Compound	Symmetry	Method	E_f [eV atom⁻¹]	experiment
Ti2PdC	P63/mmc	r²SCAN	-0.8	-
Fr4CaMg3F12	R-3m	r²SCAN	-3.5	-
SrMg3In2	C2/m	r²SCAN	-0.3	-
Sr2BiIrO6	P21/c	r²SCAN	-1.9	-
CsNa2Pb2Br7	I4/mmm	r2SCAN+rVV10	-1.5	-
Na6P4O10·4H2O	P-1	r²SCAN	-1.8	-
LaZnInTe3	P21/m	r2SCAN+rVV10	-0.9	-
calcium oxide	Cmcm	r²SCAN	-3.1	CaO (cubic, Fm-3m): formation enthalpy = -634.9 kJ/mol (298 K)
Ti6InSb	Pm-3	r²SCAN	-0.3	-
Ti3Ir2Pt	Cmmm	r²SCAN	-0.9	-
Y4Mg3Cu	P4/mmm	r²SCAN	-0.1	-
Nb3SI3Cl4	P3m1	r2SCAN+rVV10	-1.2	-